Calculated properties

1. C9H13ClN2O6 in P21: HSE06 calculated smallest direct gap 3.69 eV, calculated energy gap including spin-orbit interaction 3.69 eV
2. La5Sb4S in I4/m: r²SCAN+rVV10 reflectivity at 450 nm 36 %, reflectivity at 550 nm 35 %, reflectivity at 633 nm 34 %, reflectivity at 650 nm 34 %
3. VNi4Ir in C2/m: r²SCAN bulk modulus K 246 GPa
4. Ca4Ga2Ge5 in P2/m: r²SCAN Ca-3d N(E_F) per eV per Ca atom 0.19, Ga-4s N(E_F) per eV per Ga atom 0.010, Ga-4p N(E_F) per eV per Ga atom 0.18, Ge-4s N(E_F) per eV per Ge atom 0.030, Ge-4p N(E_F) per eV per Ge atom 0.23
5. RbCoRhCl6 in C2: r²SCAN+U+rVV10 magnetization 0.14 T
6. MgFeTeO6 in P312: r²SCAN+U elastic constant C11 261 GPa, elastic constant C12 131 GPa, elastic constant C13 58.5 GPa, elastic constant C33 155 GPa, elastic constant C44 50.6 GPa, elastic constant C15 5.2 GPa
7. Ag6SnBi in Pmm2: r²SCAN Ag–Ag nearest-neighbor distance 2.89 Å, nearest-neighbour Ag–Sn distance 2.97 Å, nearest-neighbour Ag–Bi distance 3.05 Å
8. MgZn2WN4 in I-42m: r²SCAN energy spacing of the two uppermost valence bands 0.00 eV
9. Ag3Ga2Al6 in R-3m: r²SCAN Bader partial charge averaged over Ag sites -0.72 e, Bader partial charge averaged over Ga sites -0.60 e, Bader partial charge averaged over Al sites 0.56 e
10. Cs3PaU2As6 in C2/m: r²SCAN+rVV10 electron density-of-states effective mass 15 mₑ, conduction band effective density of states N_c at room temperature 1.4e+21 cm^-3, energy offset of the next same-spin conduction band 0.00 eV, hole effective mass 1.7 mₑ, valence-band density-of-states effective mass 3.6 mₑ, 300 K effective density of valence-band states N_V 1.7e+20 cm^-3
11. TlAgSnF6 in P312: r²SCAN elastic constant C11 47.2 GPa, elastic constant C12 41.7 GPa, elastic constant C13 19.1 GPa, elastic constant C33 18.7 GPa, elastic constant C44 10.4 GPa, elastic constant C15 -3.3 GPa
12. Fe2CoSnC in Cmmm: r²SCAN V_zz(Sn) 5.13 ×10²¹ V/m², quadrupole asymmetry parameter for tin 0.45, V_zz(C) 0.31 ×10²¹ V/m², quadrupole asymmetry parameter for carbon 0.43
13. LaAg4Au in F-43m: r²SCAN unscreened plasma energy of the conduction electrons 3.04 eV, lowest-energy plasmon 9.66 eV, −ε_1/ε_2 at 633 nm 0.47, absorptance averaged over the solar spectrum in the opaque limit 39 %, luminous transmittance T_lum for a 10 nm thin film 33 %, average imaginary part of the interband relative permittivity (800–2500 nm) 37
14. Ho4CoCd in F-43m: r²SCAN DOS at E_F 0.77 per eV per atom
15. Mg8Au2Ge in Immm: r²SCAN λ at the reflectance dip 690 nm, R at the reflectance dip 53 %
16. C28H34 in P-1: r²SCAN+rVV10 shifted to the HSE06 gap principal index of refraction at λ = 589 nm with vibration direction 35° from c 1.58, principal refractive index at 589 nm (25° from b) 1.82, 589 nm refractive index along an indicatrix axis inclined at 54° to a 2.06
17. GaBi2 in P6/mmm: r²SCAN+rVV10 absolute value of the nuclear quadrupole coupling constant of bismuth 86.6 MHz, Bi NQR frequency ν_NQR (highest line) 14.4 MHz
18. YInSn2 in P4/mmm, 119Sn nuclear gamma resonance (NGR) spectrum: r²SCAN δ(Sn) relative to CaSnO3 or SnO2 2.42 mm/s, ΔE_Q(Sn) -1.47 mm/s, V_zz(Sn) 17.5 ×10²¹ V/m², quadrupole asymmetry parameter for tin 0.32
19. InZrTe2 in R3m: r²SCAN+rVV10 V_zz(In) 1.49 ×10²¹ V/m², quadrupole asymmetry parameter for indium 0.00, absolute value of the nuclear quadrupole coupling constant of indium 27.8 MHz, In NQR frequency ν_NQR (highest line) 4.63 MHz, V_zz(Zr) -4.07 ×10²¹ V/m², quadrupole asymmetry parameter for zirconium 0.00
20. BiUTiO6 in P-31c: r²SCAN+U average QTAIM atomic volume of Bi 18.2 Å3, average QTAIM atomic volume of U 15.6 Å3, average QTAIM atomic volume of Ti 6.9 Å3, average QTAIM atomic volume of O 14.2 Å3
21. C12H7ClFN3 in P-1: r²SCAN+rVV10 CBM effective mass 6.80 mₑ
22. Ca2PdCu in P21/m: r²SCAN absolute value of the nuclear quadrupole coupling constant of copper 20.0 MHz, Cu NQR frequency ν_NQR (highest line) 11.1 MHz
23. NaPu2F9 in Cc: r²SCAN+U magnetization 0.57 T
24. Rb3AuTe2 in R-3c: r²SCAN+rVV10 average QTAIM atomic volume of Rb 32.6 Å3, average QTAIM atomic volume of Au 42.5 Å3, average QTAIM atomic volume of Te 58.2 Å3